Relaxed structures from a DFT study of an O vacancy near the interface of amorphous La2O3 on amorphous HfO2

They can include metastable forms and reference structures, such as a clean host or a free molecule. Learned potentials proposed many of the starting structures, and made any amorphous part.

A periodic cell (Hf40La36O133), relaxed in r2SCAN:
209
Lattice="11 0 0 0 11 0 0 0 24.8596" pbc="T T T"
La 2.007 9.153 0.094
La 1.239 4.674 0.336
O 4.391 6.177 0.287
O 8.293 2.14 0.375
Hf 9.694 7.115 0.357
O 0.616 7.358 0.86
La 7.622 10.533 0.922
O 0.724 10.8 0.876
La 4.373 1.943 1.098
O 0.321 3.006 1.507
La 7.604 4.356 1.472
O 8.907 8.524 1.468
O 5.925 8.545 1.606
O 9.526 5.631 1.738
O 2.917 8.548 2.065
O 6.02 0.591 2.259
O 3.709 3.806 2.354
La 4.042 6.011 2.846
La 0.765 0.785 2.969
O 3.258 0.836 3.115
O 6.384 5.697 3.05
La 4.576 9.786 3.24
La 0.791 7.966 3.322
O 9.499 0.144 3.409
La 7.703 7.699 3.42
O 8.171 3.466 3.546
La 10.606 4.271 3.691
O 1.583 5.874 3.765
La 7.575 1.224 4.012
O 0.976 2.576 4.542
La 3.458 2.772 4.53
O 9.742 7.837 4.473
O 6.631 9.42 4.522
O 1.115 10.016 4.483
O 4.283 4.937 5.037
O 3.892 8.193 4.997
O 5.767 2.25 5.258
La 6.606 4.5 5.29
La 9.879 10.068 5.692
O 7.33 6.653 5.815
O 10.012 4.365 5.88
O 8.49 0.916 6.201
La 2.66 10.46 6.246
La 2.614 6.399 6.32
O 0.684 7.671 6.514
La 9.613 6.563 6.627
La 5.693 8.228 6.557
O 2.831 1.923 6.742
La 0.483 2.618 6.911
O 5.073 10.458 7.129
O 0.572 10.872 7.195
La 6.567 1.226 7.416
O 1.67 4.553 7.641
O 9.102 8.828 7.657
O 6.464 3.544 7.919
O 4.338 5.848 7.881
O 3.072 8.7 7.856
La 3.908 3.506 8.254
La 0.655 8.839 8.548
O 9.605 6.026 8.95
O 5.917 8.123 9.109
O 0.465 2.4 9.328
La 4.369 9.986 9.396
O 7.403 0.233 9.536
O 4.481 1.392 9.543
La 7.684 4.828 9.548
La 8.058 8.921 9.699
La 0.573 4.956 9.906
La 3.978 6.637 9.968
O 1.698 7.097 10.014
O 2.09 10.339 10.012
La 9.696 0.985 10.182
O 2.878 4.062 10.355
O 10.241 9.612 10.409
O 9.014 3.319 10.534
La 2.126 1.465 10.687
O 5.862 4.123 11.109
La 6.149 1.801 11.291
O 3.916 8.601 11.566
O 7.85 5.936 11.742
La 1.307 8.865 11.779
O 8.362 1.165 12.148
O 0.091 1.356 12.207
O 4.406 5.91 12.34
O 7.628 9.535 12.332
O 3.853 1.653 12.355
O 0.917 4.644 12.408
O 10.793 7.097 12.351
La 3.142 3.929 12.761
Hf 6.353 5.161 12.815
La 9.596 3.246 12.865
La 8.674 7.669 13.092
O 2.032 10.723 13.228
O 7.182 3.314 13.331
Hf 4.231 7.715 13.326
O 6.023 0.774 13.601
O 2.225 7.484 13.579
Hf 8.031 10.961 13.636
O 6.228 7.198 13.666
Hf 0.733 6.163 13.812
Hf 3.864 0.383 13.99
Hf 0.404 0.588 14.126
O 9.87 9.884 14.122
O 4.417 9.454 14.419
O 5.215 4.382 14.471
O 9.581 1.53 14.55
O 1.342 2.278 14.622
O 10.581 4.56 14.718
O 7.897 5.838 14.824
O 2.381 5.025 14.87
Hf 6.282 2.463 14.95
O 10.315 7.241 15.02
O 4.188 2.001 15.066
O 7.648 8.969 15.433
O 4.452 7.068 15.472
O 7.49 0.776 15.672
Hf 6.554 7.121 15.74
O 2.72 10.879 15.908
Hf 1.118 3.708 15.966
O 8.058 3.333 16.059
Hf 4.115 4.888 16.111
Hf 9.38 5.436 16.149
Hf 9.718 8.918 16.064
O 10.983 0.024 16.197
Hf 3.955 9.105 16.406
O 5.125 0.025 16.492
Hf 9.284 1.442 16.668
O 5.447 3.022 16.867
O 2.902 3.428 16.868
O 0.392 5.662 16.883
O 8.687 7.194 17.048
Hf 6.833 10.256 17.039
Hf 3.768 1.53 17.168
O 10.682 2.901 17.163
O 5.927 5.575 17.181
O 2.23 8.378 17.172
O 5.757 8.448 17.218
O 8.831 10.431 17.438
O 3.33 6.039 17.613
Hf 1.447 10.344 17.551
O 10.852 8.916 17.737
Hf 7.103 3.66 17.865
O 1.854 1.371 18.051
O 8.756 4.877 18.05
O 7.9 1.818 18.203
Hf 1.417 6.626 18.283
O 3.491 10.311 18.271
Hf 4.828 6.26 18.94
O 1.422 4.509 19
O 6.263 10.311 18.989
O 10.116 1.049 19.13
O 4.632 1.696 19.138
Hf 0.583 2.632 19.166
Hf 8.884 6.499 19.21
O 8.483 8.489 19.257
Hf 9.847 10.005 19.33
O 6.833 6.521 19.596
O 0.921 10.29 19.567
O 10.859 6.942 19.654
O 4.463 4.551 19.798
O 7.051 3.428 19.87
Hf 4.484 10.802 19.938
O 2.707 6.651 20.046
O 4.764 7.965 20.047
Hf 6.679 8.607 20.153
O 9.959 3.306 20.321
Hf 8.455 1.863 20.355
O 1.74 2.611 20.834
Hf 5.276 2.852 20.788
Hf 2.458 4.684 20.794
O 8.483 10.75 20.796
O 3.141 9.7 21.151
O 9.076 5.856 21.292
O 10.331 9.102 21.256
O 5.742 9.947 21.407
O 0.698 5.215 21.542
Hf 1.207 9.95 21.482
O 6.725 1.694 21.648
O 4.154 1.069 21.66
Hf 3.602 7.703 21.789
O 7.507 7.91 21.834
Hf 10.817 7.015 21.936
O 3.745 3.511 22.019
Hf 10.13 4.038 22.287
O 6.128 4.301 22.278
O 9.111 2.192 22.418
O 1.543 8.12 22.425
O 3.141 5.885 22.516
Hf 8.55 9.547 22.538
Hf 7.372 5.939 22.584
O 1.085 0.453 22.684
Hf 2.501 2.015 22.806
Hf 5.014 10.705 23.127
O 0.658 3.123 23.366
O 9.682 8.056 23.371
Hf 7.283 2.546 23.511
O 8.417 4.375 23.464
Hf 4.553 4.783 23.602
O 4.15 8.769 23.605
O 10.623 5.737 23.672
O 6.7 9.429 23.85
O 9.081 10.722 23.953
O 3.372 0.542 24.119
O 6.068 0.979 24.204
O 3.079 3.363 24.367
O 7.441 6.626 24.509
La 10.499 1.414 24.564
Hf 5.68 7.723 24.662
O 5.885 3.626 24.758

A periodic cell (Hf40La36O133, charge -2), relaxed in r2SCAN:
209
Lattice="11 0 0 0 11 0 0 0 24.8596" pbc="T T T"
La 2.06 9.041 0.058
O 7.572 6.609 0.237
O 8.336 2.297 0.28
La 1.13 4.648 0.311
O 4.497 6.133 0.345
Hf 9.635 7.068 0.369
O 0.671 7.245 0.777
O 0.76 10.715 0.849
La 7.643 10.468 0.932
La 4.393 1.897 1.079
La 7.587 4.418 1.445
O 0.339 2.901 1.519
O 9.134 8.535 1.607
O 5.98 8.618 1.587
O 9.704 5.513 1.736
O 2.927 8.452 2.098
O 6.069 0.586 2.252
O 3.766 3.739 2.388
La 3.989 5.973 2.837
La 0.792 0.73 2.923
O 3.284 0.764 3.141
O 6.337 5.709 3.118
La 0.678 7.925 3.183
La 4.592 9.731 3.219
O 9.503 0.173 3.389
La 7.702 7.678 3.396
O 8.16 3.504 3.559
La 10.618 4.198 3.681
O 1.548 5.871 3.747
La 7.592 1.257 4.001
O 1.078 9.935 4.445
La 3.476 2.716 4.538
O 9.72 7.808 4.509
O 6.651 9.382 4.52
O 1.008 2.501 4.552
O 3.917 8.203 5.044
O 4.231 4.905 5.063
O 5.785 2.244 5.28
La 6.569 4.517 5.276
La 9.876 10.039 5.664
O 7.332 6.631 5.848
O 10.068 4.328 5.901
O 8.488 0.893 6.189
La 2.655 10.41 6.192
La 2.607 6.391 6.316
La 9.622 6.524 6.629
O 0.675 7.63 6.579
La 5.722 8.231 6.565
O 2.856 1.904 6.765
La 0.52 2.586 6.92
O 5.088 10.46 7.135
O 0.581 10.844 7.158
La 6.583 1.228 7.42
O 1.697 4.535 7.667
O 9.094 8.823 7.665
O 3.04 8.74 7.848
O 4.338 5.866 7.89
O 6.472 3.536 7.967
La 3.913 3.505 8.269
La 0.644 8.842 8.558
O 9.638 6.018 8.959
O 5.908 8.147 9.117
O 0.499 2.377 9.345
La 4.344 9.997 9.38
O 7.446 0.269 9.544
O 4.492 1.389 9.573
La 7.713 4.837 9.569
La 8.052 8.946 9.704
La 0.594 4.947 9.928
La 3.994 6.631 9.992
O 1.721 7.106 10.028
O 2.077 10.358 10.033
La 9.723 1.001 10.226
O 2.908 4.066 10.384
O 10.235 9.616 10.43
O 9.104 3.383 10.574
La 2.157 1.478 10.747
O 5.908 4.137 11.139
La 6.164 1.819 11.317
O 3.926 8.601 11.571
O 7.802 6.054 11.686
La 1.321 8.886 11.793
O 8.382 1.209 12.174
O 0.113 1.383 12.234
O 10.817 7.094 12.345
O 7.655 9.596 12.327
O 3.903 1.692 12.38
O 0.96 4.657 12.436
O 4.434 5.923 12.365
La 3.178 3.945 12.838
Hf 6.392 5.209 12.841
La 9.641 3.255 12.908
La 8.704 7.722 13.068
O 2.081 10.79 13.183
Hf 4.245 7.733 13.342
O 7.211 3.356 13.352
O 6.053 0.804 13.628
O 2.238 7.521 13.596
O 6.245 7.255 13.68
Hf 8.063 10.992 13.668
Hf 0.756 6.188 13.83
Hf 3.906 0.419 14.026
O 9.963 9.921 14.063
Hf 0.462 0.607 14.155
O 4.415 9.471 14.416
O 5.252 4.449 14.509
O 9.616 1.541 14.58
O 1.355 2.334 14.636
O 10.61 4.591 14.731
O 7.936 5.862 14.739
O 2.406 5.071 14.913
Hf 6.296 2.529 14.976
O 10.342 7.28 15.004
O 4.197 2.079 15.058
O 7.734 9.079 15.333
O 4.471 7.091 15.502
O 7.508 0.874 15.687
Hf 6.603 7.162 15.743
O 2.684 10.906 15.851
Hf 1.153 3.753 15.999
Hf 9.738 8.972 16.019
O 8.073 3.432 16.079
Hf 9.363 5.434 16.124
O 10.981 0.029 16.19
Hf 4.176 4.937 16.196
O 5.107 0.087 16.425
Hf 3.972 9.119 16.405
Hf 9.3 1.485 16.71
O 5.468 3.075 16.894
O 2.926 3.46 16.898
O 0.385 5.707 16.9
O 8.639 7.218 16.965
Hf 6.839 10.358 17.026
O 2.221 8.388 17.143
O 5.856 8.579 17.057
Hf 3.754 1.546 17.182
O 10.684 2.948 17.158
O 5.995 5.63 17.198
O 8.835 10.464 17.425
Hf 1.432 10.352 17.54
O 3.367 6.053 17.685
O 10.829 8.939 17.722
Hf 7.103 3.763 17.911
O 1.82 1.391 18.019
O 8.804 4.917 18.062
O 7.887 1.888 18.213
O 3.464 10.363 18.177
Hf 1.484 6.63 18.267
O 1.41 4.52 19.022
O 6.317 10.38 18.978
O 10.109 1.05 19.06
O 4.602 1.592 19.101
Hf 0.569 2.643 19.172
Hf 4.803 6.274 19.169
Hf 9.024 6.561 19.168
O 8.464 8.497 19.216
Hf 9.848 10.015 19.331
O 4.75 8.288 19.485
O 10.956 6.993 19.63
O 0.928 10.278 19.566
O 4.357 4.379 19.729
O 6.892 6.412 19.673
O 7.005 3.482 19.916
Hf 4.458 10.651 19.898
O 2.804 6.639 20.109
Hf 6.648 8.591 20.098
Hf 8.411 1.848 20.346
O 9.916 3.294 20.292
O 1.687 2.57 20.831
Hf 5.157 2.754 20.76
Hf 2.445 4.673 20.828
O 8.506 10.755 20.793
O 9.117 5.907 21.149
O 10.314 9.063 21.24
O 3.165 9.548 21.153
O 5.736 9.845 21.403
Hf 1.237 9.853 21.48
O 4.115 0.971 21.623
O 6.702 1.645 21.594
O 0.676 5.214 21.565
Hf 7.025 5.824 21.828
Hf 3.798 7.561 21.826
O 7.493 7.866 21.799
O 3.635 3.449 22.031
Hf 10.791 7.01 21.991
O 5.911 4.112 22.247
Hf 10.035 4.056 22.243
O 9.088 2.184 22.406
O 1.474 8.086 22.49
Hf 8.527 9.5 22.534
O 3.106 5.873 22.642
O 1.084 0.373 22.667
Hf 2.445 1.967 22.814
O 8.184 4.479 23.07
Hf 5.018 10.638 23.127
O 0.604 3.088 23.348
Hf 7.246 2.579 23.441
O 9.664 8.064 23.421
O 4.238 8.7 23.626
Hf 4.526 4.719 23.655
O 10.497 5.672 23.672
O 6.773 9.349 23.849
O 9.04 10.721 23.936
O 3.39 0.492 24.107
O 6.098 0.924 24.176
O 3.04 3.306 24.402
La 10.487 1.365 24.538
Hf 5.87 7.583 24.683
O 5.868 3.57 24.785

A periodic cell (Hf40La36O133, charge +2), relaxed in r2SCAN:
209
Lattice="11 0 0 0 11 0 0 0 24.8596" pbc="T T T"
Hf 4.913 7.847 0.175
O 8.237 2.266 0.359
O 3.759 6.02 0.373
Hf 9.871 7.134 0.409
La 1.358 4.767 0.626
O 0.471 10.881 0.826
La 7.662 10.499 0.893
La 4.423 1.828 1.123
O 0.607 7.618 1.108
O 8.544 8.325 1.245
O 3.405 8.866 1.244
O 0.342 2.92 1.575
La 7.554 4.258 1.594
O 9.523 5.568 1.63
O 5.683 7.804 1.996
O 6.032 0.364 2.267
O 4.357 3.566 2.54
La 0.753 0.716 2.959
O 1.61 5.475 3.006
La 4.215 5.849 3.005
O 3.246 0.754 3.1
La 4.543 9.64 3.191
O 6.562 5.517 3.327
La 7.722 7.572 3.441
O 9.458 10.972 3.415
O 8.237 3.261 3.557
La 1.016 7.751 3.598
La 10.586 4.108 3.658
La 7.546 1.074 4.046
O 9.868 7.642 4.39
O 1.209 9.927 4.421
O 1.014 2.468 4.566
La 3.543 2.642 4.573
O 3.545 7.807 4.557
O 6.505 9.207 4.561
O 4.29 4.818 5.209
O 5.811 2.125 5.35
La 6.702 4.354 5.431
La 9.937 9.976 5.661
O 10.044 4.276 5.89
O 7.376 6.559 5.97
O 8.523 0.764 6.191
La 2.705 10.449 6.237
O 0.78 7.538 6.384
La 2.755 6.313 6.527
La 9.684 6.464 6.641
La 5.729 8.097 6.621
O 2.883 1.816 6.793
La 0.532 2.553 6.923
O 5.137 10.337 7.122
O 0.642 10.778 7.131
La 6.637 1.109 7.469
O 9.239 8.757 7.639
O 1.731 4.479 7.669
O 3.184 8.549 7.716
O 6.556 3.432 7.972
O 4.484 5.737 8.005
La 3.981 3.399 8.302
La 0.712 8.756 8.506
O 9.674 6.019 8.965
O 6.02 8.075 9.066
O 0.516 2.31 9.32
La 4.445 9.898 9.394
O 7.483 0.148 9.547
O 4.558 1.301 9.547
La 7.729 4.83 9.558
La 8.169 8.857 9.689
La 0.597 4.876 9.933
O 2.174 10.246 9.917
O 1.763 7.032 9.962
La 4.036 6.532 10.064
La 9.72 0.977 10.217
O 2.904 3.963 10.394
O 10.341 9.601 10.357
O 9.139 3.376 10.537
La 2.164 1.375 10.686
O 5.883 4.149 11.1
La 6.163 1.806 11.303
O 3.965 8.556 11.555
O 7.859 5.966 11.741
La 1.354 8.847 11.752
O 8.372 1.212 12.153
O 0.114 1.367 12.212
O 3.888 1.643 12.331
O 7.697 9.572 12.332
O 0.942 4.677 12.425
O 4.399 5.889 12.399
O 10.82 7.133 12.355
La 3.129 3.883 12.813
Hf 6.364 5.178 12.818
La 9.625 3.277 12.877
La 8.692 7.692 13.097
O 2.059 10.755 13.172
O 7.195 3.344 13.334
Hf 4.248 7.72 13.348
Hf 8.061 0.002 13.646
O 6.044 0.798 13.605
O 2.24 7.528 13.598
O 6.25 7.225 13.672
Hf 0.749 6.198 13.825
Hf 3.889 0.403 13.98
Hf 0.434 0.612 14.124
O 9.901 9.92 14.136
O 4.433 9.475 14.412
O 5.255 4.434 14.501
O 9.602 1.559 14.553
O 1.359 2.324 14.605
O 10.587 4.601 14.72
Hf 6.287 2.503 14.946
O 2.398 5.071 14.877
O 7.913 5.883 14.868
O 4.186 2.059 15.027
O 10.316 7.28 15.03
O 7.658 9.02 15.439
O 4.48 7.104 15.49
O 7.499 0.834 15.677
Hf 6.584 7.184 15.745
O 2.71 10.928 15.851
Hf 1.132 3.743 15.963
O 8.075 3.386 16.075
Hf 4.126 4.956 16.106
Hf 9.731 8.954 16.053
O 10.979 0.088 16.207
Hf 9.393 5.449 16.177
Hf 3.969 9.167 16.396
O 5.126 0.085 16.452
Hf 9.272 1.532 16.68
O 5.437 3.1 16.84
O 2.92 3.511 16.868
O 0.413 5.713 16.853
Hf 6.821 10.324 17.046
Hf 3.764 1.607 17.139
O 10.645 3.027 17.145
O 8.696 7.245 17.084
O 2.244 8.459 17.169
O 5.762 8.518 17.221
O 5.96 5.662 17.279
O 8.826 10.477 17.412
Hf 1.454 10.432 17.503
O 3.345 6.117 17.62
O 10.866 8.956 17.743
Hf 7.078 3.711 17.865
O 1.83 1.487 17.967
O 8.723 4.943 18.088
O 7.817 1.856 18.206
Hf 1.4 6.727 18.227
O 3.494 10.457 18.232
Hf 4.826 6.315 18.935
O 10.04 1.208 19.029
O 1.42 4.574 18.994
O 6.272 10.37 19.02
O 4.632 1.808 19.101
Hf 0.576 2.721 19.154
Hf 8.89 6.587 19.211
Hf 9.792 10.145 19.227
O 8.437 8.566 19.316
O 0.829 10.535 19.478
O 10.843 6.947 19.617
O 4.436 4.613 19.785
O 7.036 3.545 19.873
Hf 4.498 10.946 19.918
O 6.86 6.538 20.008
O 2.642 6.75 19.97
O 4.807 8.037 20.027
Hf 8.436 2.013 20.341
Hf 6.677 8.742 20.271
O 9.982 3.421 20.371
O 1.734 2.675 20.817
Hf 5.221 2.917 20.813
Hf 2.479 4.752 20.757
O 8.54 10.874 20.764
O 3.058 9.847 20.919
O 10.369 9.14 21.121
O 9.126 6.026 21.331
Hf 1.175 10.116 21.344
O 5.681 10.048 21.473
O 4.11 1.168 21.647
O 6.721 1.783 21.593
O 0.792 5.322 21.626
Hf 3.439 7.876 21.595
Hf 10.844 7.078 21.922
O 3.669 3.593 22.085
O 7.475 8.152 22.068
O 6.029 4.316 22.216
O 1.512 8.252 22.241
Hf 10.136 4.171 22.348
O 3.548 6.042 22.305
Hf 7.216 5.952 22.273
Hf 8.811 9.612 22.413
O 9.053 2.397 22.458
O 0.989 0.487 22.687
Hf 2.44 2.098 22.831
Hf 4.916 10.707 23.215
O 0.636 3.195 23.378
O 8.307 4.671 23.401
O 3.871 8.78 23.374
Hf 7.209 2.64 23.487
O 9.963 8.277 23.455
Hf 4.487 4.79 23.736
O 10.664 5.866 23.72
O 5.971 6.476 23.781
O 8.821 10.894 23.805
O 3.252 0.561 24.089
O 6.02 1.085 24.132
O 3.073 3.351 24.461
O 6.029 9.479 24.471
La 10.404 1.567 24.567
La 1.73 9.372 24.686
O 5.877 3.687 24.763

A periodic cell (Hf40La36O133, charge +1, net moment 1 μB), relaxed in r2SCAN:
209
Lattice="11 0 0 0 11 0 0 0 24.8596" pbc="T T T"
La 1.974 9.124 0.056
O 4.466 6.15 0.281
Hf 9.6 7.064 0.311
O 8.33 2.134 0.469
La 1.116 4.743 0.493
O 0.519 7.379 0.812
O 0.67 10.722 0.871
La 7.668 10.502 0.967
La 4.442 1.871 1.103
O 0.337 2.907 1.541
La 7.409 4.364 1.538
O 8.825 8.457 1.457
O 9.471 5.494 1.605
O 5.904 8.526 1.62
O 2.897 8.514 2.019
O 6.032 0.5 2.282
O 4.369 3.704 2.448
La 4.069 5.991 2.865
La 0.774 0.705 2.97
O 1.544 5.582 2.994
O 3.256 0.816 3.075
O 6.405 5.782 3.125
La 4.548 9.741 3.236
La 0.826 7.845 3.255
O 9.462 0.091 3.394
La 7.717 7.715 3.473
O 8.088 3.462 3.576
La 10.526 4.133 3.623
La 7.544 1.193 4.041
O 9.812 7.731 4.425
O 1.151 9.912 4.438
O 0.991 2.505 4.522
La 3.488 2.733 4.519
O 6.623 9.428 4.56
O 3.932 8.049 4.91
O 4.178 4.938 5.07
O 5.756 2.234 5.312
La 6.544 4.497 5.332
La 9.9 10.024 5.669
O 10.106 4.338 5.849
O 7.348 6.633 5.848
O 8.507 0.864 6.193
La 2.668 10.446 6.232
La 2.716 6.418 6.497
O 0.721 7.581 6.504
La 9.646 6.502 6.623
La 5.724 8.236 6.555
O 2.855 1.88 6.727
La 0.523 2.603 6.897
O 5.077 10.442 7.127
O 0.599 10.822 7.146
La 6.595 1.202 7.437
O 9.151 8.8 7.637
O 1.726 4.517 7.672
O 3.11 8.636 7.793
O 6.505 3.518 7.922
O 4.423 5.781 7.96
La 3.922 3.447 8.289
La 0.658 8.806 8.534
O 9.632 6.008 8.944
O 5.943 8.119 9.104
O 0.481 2.357 9.312
La 4.387 9.955 9.394
O 7.426 0.21 9.532
O 4.504 1.36 9.549
La 7.69 4.837 9.55
La 8.087 8.909 9.689
La 0.585 4.92 9.916
La 4.02 6.593 10.036
O 1.736 7.065 9.986
O 2.113 10.301 9.97
La 9.693 0.993 10.19
O 2.874 3.996 10.391
O 10.267 9.613 10.384
O 9.056 3.349 10.536
La 2.125 1.428 10.7
O 5.855 4.145 11.103
La 6.137 1.812 11.302
O 3.924 8.584 11.569
O 7.829 5.963 11.736
La 1.32 8.857 11.764
O 8.35 1.19 12.145
O 0.088 1.368 12.209
O 10.79 7.118 12.345
O 7.642 9.558 12.324
O 3.855 1.647 12.353
O 0.911 4.662 12.416
O 4.384 5.902 12.38
La 3.118 3.905 12.798
Hf 6.343 5.175 12.823
La 9.592 3.264 12.865
La 8.665 7.685 13.086
O 2.03 10.74 13.21
O 7.167 3.33 13.328
Hf 4.219 7.722 13.348
O 6.016 0.787 13.606
O 2.211 7.509 13.59
Hf 8.027 10.983 13.634
O 6.218 7.219 13.672
Hf 0.723 6.183 13.813
Hf 3.861 0.393 13.997
Hf 0.405 0.603 14.126
O 9.866 9.904 14.131
O 4.405 9.465 14.428
O 9.571 1.542 14.542
O 5.21 4.402 14.488
O 1.33 2.305 14.62
O 10.572 4.576 14.719
O 7.879 5.853 14.819
Hf 6.266 2.485 14.95
O 2.366 5.052 14.881
O 10.295 7.258 15.017
O 4.167 2.029 15.058
O 7.632 8.999 15.432
O 4.444 7.091 15.486
O 7.476 0.806 15.673
Hf 6.549 7.147 15.743
O 2.7 10.903 15.902
Hf 1.105 3.731 15.973
O 8.05 3.357 16.052
Hf 4.099 4.921 16.113
Hf 9.361 5.444 16.137
Hf 9.702 8.939 16.056
O 10.972 0.065 16.202
Hf 3.945 9.133 16.417
O 5.106 0.052 16.476
Hf 9.271 1.473 16.652
O 5.439 3.031 16.869
O 2.892 3.459 16.874
O 0.371 5.686 16.887
O 8.659 7.214 17.033
Hf 6.82 10.292 17.03
Hf 3.756 1.564 17.168
O 10.665 2.927 17.168
O 5.911 5.594 17.188
O 2.219 8.416 17.185
O 5.749 8.476 17.234
O 8.82 10.471 17.433
Hf 1.431 10.379 17.545
O 3.312 6.079 17.62
O 10.834 8.94 17.729
Hf 7.092 3.679 17.864
O 8.74 4.9 18.04
O 1.836 1.409 18.053
O 7.903 1.853 18.215
Hf 1.393 6.669 18.273
O 3.478 10.368 18.273
Hf 4.821 6.276 18.933
O 1.401 4.539 19.011
O 6.228 10.371 18.975
O 10.103 1.084 19.175
O 4.613 1.763 19.156
Hf 0.563 2.661 19.17
Hf 8.864 6.542 19.168
O 8.455 8.529 19.231
Hf 9.816 10.044 19.32
O 6.822 6.557 19.583
O 0.893 10.319 19.555
O 10.835 6.976 19.651
O 4.398 4.572 19.771
O 7.029 3.477 19.873
Hf 4.465 10.879 19.943
O 2.648 6.702 20.051
O 4.754 7.965 20.074
Hf 6.653 8.663 20.116
O 9.929 3.361 20.317
Hf 8.444 1.905 20.362
Hf 5.259 2.929 20.808
Hf 2.438 4.715 20.79
O 8.424 10.773 20.777
O 1.692 2.642 20.858
O 3.103 9.766 21.143
O 9.06 5.914 21.254
O 10.289 9.142 21.251
O 5.729 10.004 21.396
Hf 1.158 9.996 21.469
O 0.706 5.261 21.579
O 4.16 1.114 21.685
O 6.728 1.81 21.687
Hf 3.506 7.769 21.73
O 7.421 7.944 21.816
Hf 10.762 7.034 21.914
O 3.686 3.526 22.041
O 5.913 4.64 22.124
Hf 10.153 4.018 22.289
O 9.199 2.139 22.424
O 1.503 8.156 22.394
O 3.233 5.95 22.504
Hf 7.373 5.936 22.482
Hf 8.501 9.571 22.523
O 1.065 0.476 22.697
Hf 2.472 2.043 22.834
Hf 4.986 10.703 23.129
O 8.327 4.311 23.279
O 0.664 3.139 23.409
O 9.627 8.083 23.357
Hf 7.396 2.413 23.585
O 4.149 8.745 23.579
Hf 4.476 4.726 23.661
O 10.516 5.732 23.651
O 6.693 9.406 23.864
O 8.972 10.818 23.904
O 3.348 0.541 24.111
O 6.085 0.91 24.241
O 3.078 3.4 24.447
O 7.387 6.579 24.451
La 10.539 1.391 24.58
O 5.937 3.564 24.577
Hf 5.706 7.758 24.688
